Simulation summary

When V_O near the amorphous-Al$_{2}$O$_{3}$/ZnO(11-20) interface (0.6 Å into the ZnO from interface 2, at a site bonded to 1 Al + 3 Zn) is calculated with DFT-r2SCAN (remark: one site in one model; shallow levels aren't counted), the stable charge state across the ZnO band gap is 2 e.